Within r2SCAN, In2Pt2Zn (#71) is found to have an Im ε_inter at ħω = 3 eV of 9.9 and an Im ε_inter at ħω = 5 eV of 9.1. Within r2SCAN, CeCrOS2 (#12) is found to have a d(log moment)/d(log volume) of 0.29 and a bulk modulus −V(∂P/∂V) of 109 GPa. Within r2SCAN, CuPt2Rh (#139) is found to have a Rh 4d partial density of states at the Fermi level per eV per Rh atom of 1.74, a Pt 5d partial density of states at the Fermi level per eV per Pt atom of 0.93 and a Cu 3d partial density of states at the Fermi level per eV per Cu atom of 0.24. Within r2SCAN, La3Si2Zn (#62) is found to have a shear modulus of elasticity of 31.6 GPa, a Young's modulus of 78.8 GPa, a Poisson's ratio (μ) of 0.25, a crystal density of 5.59 g cm⁻³, a bulk modulus −V(∂P/∂V) of 49.9 GPa and a universal elastic anisotropy index of 0.60.